Calculated properties

H12Si108 model of a-Si:H with 10% H, one HF molecule, energetically preferred site in one glass model, centered 2.22 Å from the nearest atom of the unperturbed network, closest approach H–H at 1.47 Å by r2SCAN on r2SCAN+rVV10 geometries (remark: not checked against measurements; a learned potential made the glass; for the intact gas, which may also react with the glass) => E_sol (vs. free gas, < 0 if bound) -0.18 eV